Simulation summary

| crystal | symmetry | method | remark | formation energy [eV per atom] | experiment |
|---|---|---|---|---|---|
| ZnSiN2 | R3m | LDA | - | -0.97 | - |
| NiPtS2 | P-3m1 | GGA-PBEsol | - | -0.19 | - |
| BiIn2GaO6 | R3 | vdW-DF2 | doubtful: it includes the strain energy of another functional's geometry | -1.65 | - |
| MnPtNi | P3m1 | GGA-PBE | not the ground state; doubtful: it includes the strain energy of another functional's geometry | -0.02 | - |
| K5AgSe3 | P-62m | GGA-PBE | doubtful: it includes the strain energy of another functional's geometry | -0.85 | - |
| corundum-type In2O3 | R-3c | LDA | doubtful: it includes the strain energy of another functional's geometry | -1.80 | formation enthalpy = -925.92 kJ/mol (α, 298 K) |
| HfSiC2 | Cm | LDA | - | -0.13 | - |
| Pb3CdSe4 | R-3m | GGA-PBE | doubtful: it includes the strain energy of another functional's geometry | -0.53 | - |
| AlSi2O6 | C222 | revPBE | doubtful: it includes the strain energy of another functional's geometry | -2.32 | - |
| K3NdV2O8 | P21/m | PBE+U | - | -2.71 | - |
| CaZnCl4 | P2/m | r²SCAN | doubtful: it includes the strain energy of another functional's geometry | -1.99 | - |
| AuPdZn2 | Fm-3m | r²SCAN | doubtful: it includes the strain energy of another functional's geometry | -0.39 | - |
| Sr2TiSnO6 | I4/m | LDA | - | -3.12 | - |
| BC2N | P2221 | PW91 | - | -0.31 | - |
| Hf2WNbO8 | Cmmm | LDA | - | -3.15 | - |
| ordered In0.125Ga0.875S | P3m1 | SevenNet-0+D3(BJ) (machine-learned potential) | - | -0.70 | - |